DFT results

With PBEsol+SOC, we obtain for EuHBr (space group P4/nmm) a net magnetization of 2.32 Bohr magnetons per atom.
With optPBE-vdW, we obtain for orthorhombic Zr2TiCo6P6 (space group Fmmm, orthorhombic) a net magnetization of 0.21 Bohr magnetons per atom.
Calculations on tetragonal RhCo8 (space group I4/mmm, tetragonal) with r²SCAN yield a net magnetization of 1.73 Bohr magnetons per atom.
With r2SCAN+D3(BJ)-ATM, we obtain for a (001)-oriented surface of tetragonal Cs4RuO4 (space group I4/m, tetragonal) (11.8 Å thick film) (remark: not the ground state) a net magnetization of 0.22 Bohr magnetons per atom.